Computed values

When Mo2 N3 Zr1 (10-10) in P6₃22, hexagonal (8.7 Å thin film) is calculated with DFT (LDA), the density of states within about 0.2 eV of the Fermi level is 0.474 states/eV per atom.